Computed values

## Co3SiGe2 (No. 164)
PBEsol+DMFT results
largest lasting moment of a d shell in the paramagnet: 0.326 μB
largest instantaneous moment of a d shell: 1.358 μB
mass enhancement of the quasiparticles: 1.520